DFT results

| crystal | system | method | remark | lower limit of log10 of the uptake rate on Mo(110) over that on SiO2 (150 °C) | lower limit of log10 of the uptake rate on Mo(110) over that on SiO2 (250 °C) | upper limit of log10 of the uptake rate on Mo(110) over that on SiO2 (150 °C) | upper limit of log10 of the uptake rate on Mo(110) over that on SiO2 (250 °C) |
|---|---|---|---|---|---|---|---|
| bare Mo(110) versus amorphous SiO2 with 4.1 OH per nm² | initial uptake of tricarbonyl(cycloheptatriene)molybdenum after the inhibitor (dimethylamino)trimethylsilane (100 Pa; a layer with a one-molecule gap in each cell wherever it stays), precursor at 10 Pa | transition-state theory on optB88-vdW//r²SCAN+rVV10 (no better than guessing on published processes) | r2SCAN+rVV10 missed its lab check on sticking probabilities; first steps on ideal surfaces, not a film's selectivity; one patch of a glass that a learned potential made; the limits are for a further step that takes 1 s or no time; the slab has a lower form; this approach missed its lab check on selectivity; uptake on Mo(110) may be too high; uptake on SiO2 is rough | 10.8 | 9.8 | 14.4 | 15.1 |